Formula; Symmetry; System; Functional; Result
MnP-type palladium monosilicide; Pnma; under 1.5 GPa; DFT (PBEsol); density of states within about 0.2 eV of the Fermi level 0.237 states/eV per atom
AgLuKFrCl6; F-43m; -; HSE06 hybrid DFT; "onset of strong absorption (10 per μm) 6.109 eV; reflectance at 589 nm 7.004 %; refractive index at 589 nm 1.720; extinction coefficient at 589 nm 0.000; refractive index at 193 nm 2.166; extinction coefficient at 193 nm 0.289"
ZrBaPI; R3m; -; HSE06 hybrid DFT; mean Fermi velocity 2.079 10⁵ m/s
Mg2Cd8SeSTe8; P1; under 1.5 GPa; HSE06 hybrid DFT; calculated smallest direct gap 1.798 eV
Sn2RbTlO3; R-3m; -; DD-PBE0; calculated band gap 1.4 eV
TiSr2O3F2; P4/nmm; -; HSE06 hybrid DFT; "calculated smallest direct gap 4.703 eV; hole mass (harmonic mean over directions) 1.397 m_e"
VHfZr4N6; C2/m; -; PET-OMat-S (machine-learned potential); volume 13 Å³/atom
rubidium ferrate; Cmcm; ↑↓↑↓ spin stacking of (001) planes; AM05; "largest spin moment on one atom 1.287 μB; energy relative to the ferromagnetic start -3.34 meV per Fe atom"